Simulation summary

1. SrNb4O6 (space group P4/mmm, No. 123), (001) face: r2SCAN r2SCAN E_ads(CH4, molecular) -0.19 eV
2. Nb4O5 (space group Cmmm), (010) surface: r2SCAN r2SCAN E_ads(CH4, molecular) -0.20 eV
3. Tl3GeTe3 (space group P-1, No. 2), (01-1) face: r2SCAN r2SCAN E_ads(CH4, molecular) -0.07 eV
4. rock-salt HfC (space group Fm-3m), (100) surface: r2SCAN r2SCAN E_ads(CH4, molecular) -0.11 eV
5. KAlSb4 (space group Pnma, No. 62), (101) face: r2SCAN r2SCAN E_ads(CH4, molecular) -0.15 eV
6. MgPt4Cu (space group Cmmm, No. 65), (131) face: r2SCAN r2SCAN E_ads(CH4, molecular) -0.11 eV
7. LaHgGa (space group P6_3mc, No. 186), (0001) face: r2SCAN r2SCAN E_ads(CH4, molecular) -0.13 eV
8. Sm3Cu2Ga3 (space group Cmcm, No. 63), (010) face: r2SCAN r2SCAN E_ads(CH4, molecular) -0.19 eV
9. neodymium diselenide (space group P2_1/c, No. 14), (100) face: r2SCAN r2SCAN E_ads(CH4, molecular) -0.11 eV
10. Ta3B2 (space group P4/mbm), (201) surface: r2SCAN r2SCAN E_ads(CH4, molecular) -0.18 eV
11. Sc12Co6Te (space group Im-3), (110) surface: r2SCAN r2SCAN E_ads(CH4, molecular) -0.20 eV
12. InGa2Sb3 (space group Cc, No. 9), (010) face: r2SCAN r2SCAN E_ads(CH4, molecular) -0.09 eV